When the (100) surface of Ca3HgO4 (space group Pmmn) is calculated with r2SCAN+rVV10, the surface energy per unit area is 0.8 J m⁻².
When Ga2Ag2TeSe3 (210) (space group No. 5) is calculated with r2SCAN+rVV10, the surface energy per unit area is 0.5 J m⁻².
When Bi2Ag2Sr (001) (space group No. 129) is calculated with DFT (r2SCAN), the surface energy per unit area is 0.5 J m⁻².
When Pd9Mn2Y (100) (space group No. 123) is calculated with DFT (r2SCAN), the surface energy per unit area is 1.6 J m⁻².